{"formula": "cubic MgO", "sg": "Fm-3m", "case": "zinc in an interstitial position, charge state +2", "xc": "PBEsol", "Zn–O distance to the 4 nearest O neighbors [angstrom]": 1.88, "longitudinal force constant ΦL(Zn–O) for the 4 O atoms nearest to Zn [eV/Å²]": 12.0, "Zn–Mg distance to the 4 nearest Mg neighbors [angstrom]": 2.26, "longitudinal force constant ΦL(Zn–Mg) for the 4 Mg atoms nearest to Zn [eV/Å²]": 9.1}
{"formula": "rhombohedral ZnInGaO4", "sg": "R3m", "case": "modeled as an ordered crystal", "xc": "HSE06", "d(Zn–O) to the closest O atom [angstrom]": 1.98, "radial force constant of the shortest Zn–O pair [eV/Å²]": 5.2, "distance from Zn to each of its 2nd to 4th closest O neighbours [angstrom]": 2.00, "k_stretch(Zn–O) for the 2nd–4th closest O atoms to Zn [eV/Å²]": 4.9, "interatomic distance r(Zn–O) to the 5th closest O atom [angstrom]": 2.54, "k_stretch(Zn–O) for the 5th nearest O [eV/Å²]": -0.8}